Experimentally, NaFe4Sb12 (filled skutterudite, Im-3) has an ordered moment of 0.6 μB (powder, for Fe, 2 K, neutron diffraction). With r2SCAN meta-GGA, we obtain for NaFe4Sb12 in P1 (remark: the magnetic order is undecided) a largest atomic moment of 2.72 μB, a magnetisation of 0.03 T, a size of the spin polarisation at Fermi level of 13 % and a lead of parallel spins over the best other order of -23 meV per magnetic atom.

Calculations on anti-K2NiF4-type Ba4Sb2O with r2SCAN meta-GGA yield a density of 5.26 g/cm³, an energy above competing phases of -56 meV/atom and a cohesive energy of 4.08 eV/atom.

With r2SCAN+U, we obtain for NiHf2O5 in Pc a net magnetic moment of 0.00 μB per atom.

With r2SCAN+rVV10, we obtain for HfRuTaO7 in Cc a formation energy of -2.58 eV per atom.

With r2SCAN meta-GGA, we obtain for MnAuSi2 in P1 a net magnetic moment of 0.01 μB per atom.

Calculations on AgCo(SeO3)2 in P2_1/c (transition: Curie) with HSE06 fit to orders, Monte Carlo yield a Curie temperature by the fit to orders in HSE06 of 84 K.

Calculations on Eu3Dy2Si3 in P4/mmm with r2SCAN meta-GGA yield a formation energy of -0.42 eV per atom.

With r2SCAN meta-GGA, we obtain for Y11Ta5O28 in C2/m a formation energy of -3.62 eV per atom.